First-principles data

An N atom (in C6H16NSi; bonded to 2 C and Si; accepting an H bond from O) of reacted SiH3(NiPr2) (split into C6H16NSi (on O) and H (on Si)) on non-crystalline SiO₂ carrying 4.1 OH per nm² of surface (surface coverage 0.69 nm⁻²) was studied in HSE06 ΔSCF on r2SCAN+rVV10 geometries (remark: not checked against measurements; one small patch, and a learned potential made the glass; the surface is metastable, as it has a lower form; other products may be lower), where its core-level N 1s binding-energy shift (relative to N bonded to 2 C and Si in gaseous SiH3(NiPr2)) equals 0.69 eV.